Formula  Space group  Method  Remark  E_f [eV per atom]
tetragonal Ca4Cu8SnGeAs6  I-42m  PET-OMAD-S (machine-learned potential)  -  -0.5
tetragonal Y4AlS3  I4/mmm  r2SCAN+SOC  -  -1.8
rhombohedral Zr2V2C3N  R-3m  HSE06  -  -0.9
MoRu8  I4/mmm  PET-MAD-S 1.6 (machine-learned potential)  -  0.1
tetragonal MnFe5Ga2  I4/mmm  r2SCAN-L  doubtful: it includes the strain energy of another functional's geometry  0.0
monoclinic KGaSiS4  C2  r2SCAN  -  -1.0
orthorhombic Ag2InSbSe4  Cccm  PBEsol  -  -0.3
rhombohedral YSc3Ru6Ni2  R3m  r2SCAN  -  -0.4
rhombohedral Sc2SbTe  R-3m  WC  doubtful: it includes the strain energy of another functional's geometry  -1.1
hexagonal LaPdAl  P-6m2  rev-vdW-DF2  -  -0.7
CsRbNiI5  Imm2  PET-OMat-S (machine-learned potential)  -  -0.9
hexagonal Mn6AlGe  P-6m2  HSE06  not the ground state  0.0